* MgO<sub>8</sub>W<sub>2</sub>Zn (P2, #3), biaxially strained by +2% in the (001) plane: GGA-PBE hole effective mass m<sub>h</sub>* harmonically averaged over directions 2.501 mₑ, strain energy per atom 5.246 meV atom⁻¹, mean biaxial stress (tension positive) 3.716 GPa
* KO<sub>6</sub>ScZr<sub>2</sub> (P4/mmm, #123): GGA-PBEsol (remark: doubtful) hole effective mass m<sub>h</sub>* harmonically averaged over directions 1.217 mₑ
* O<sub>4</sub>Sn<sub>3</sub>Zn (C2/m, #12): DFT-LDA hole effective mass m<sub>h</sub>* harmonically averaged over directions 0.267 mₑ
* Al<sub>4</sub>As<sub>3</sub>InP<sub>2</sub> (R3m, #160), uniaxial [0001] strain of +2%, laterally clamped: GGA-PBEsol hole effective mass m<sub>h</sub>* harmonically averaged over directions 0.239 mₑ, strain energy per atom 3.960 meV atom⁻¹, uniaxial stress σ (positive in tension) 2.772 GPa
* LiGaS2 (Pca21): GGA-PBE (remark: doubtful) hole effective mass m<sub>h</sub>* harmonically averaged over directions 0.849 mₑ
* WSeS (P-6m2), -2.4% biaxial strain in the (0001) plane: PBE+D3(BJ) hole effective mass m<sub>h</sub>* harmonically averaged over directions 1.036 mₑ, strain energy per atom 18.81 meV atom⁻¹, mean biaxial stress (tension positive) -6.990 GPa
* Ag<sub>2</sub>GePbSe<sub>4</sub> (Ama2, #40): GGA-PBEsol hole effective mass m<sub>h</sub>* harmonically averaged over directions 0.566 mₑ
* GaInSSe (P-6m2, #187): PBE+D3(BJ) hole effective mass m<sub>h</sub>* harmonically averaged over directions 0.384 mₑ, VRH shear modulus G 16.94 GPa, E<sub>VRH</sub> 42.93 GPa, C<sub>11</sub> 80.90 GPa, C<sub>12</sub> 24.60 GPa
* Ba<sub>2</sub>F<sub>12</sub>GePb (C2/m, #12): PW91 hole effective mass m<sub>h</sub>* harmonically averaged over directions 3.545 mₑ
* Li<sub>2</sub>NbO<sub>6</sub>V (R-3, #148): r²SCAN (remark: doubtful) hole effective mass m<sub>h</sub>* harmonically averaged over directions 2.045 mₑ
* Cl<sub>4</sub>Zr (P2/c, #13), under 4 GPa pressure: DFT-LDA (remark: doubtful) hole effective mass m<sub>h</sub>* harmonically averaged over directions 1.089 mₑ
* SnSi3O8 (R3m): GGA-PBE (remark: doubtful) hole effective mass m<sub>h</sub>* harmonically averaged over directions 2.212 mₑ
* ordered Mg<sub>0.375</sub>Zn<sub>0.625</sub>O (P3m1, #156), under +4.5% shear between [11-20] and [0001]: GGA-PBE hole effective mass m<sub>h</sub>* harmonically averaged over directions 0.906 mₑ
* geikielite (MgTiO3) (R-3): GGA-PBEsol (remark: doubtful) hole effective mass m<sub>h</sub>* harmonically averaged over directions 2.181 mₑ
* Al2KRbF8 (Cmmm, #65): rVV10 (remark: doubtful) hole effective mass m<sub>h</sub>* harmonically averaged over directions 3.229 mₑ
* MgZnAs2O7 (C2/m), C2 order with 67% unlike pairs: PBE+D4 hole effective mass m<sub>h</sub>* harmonically averaged over directions 2.676 mₑ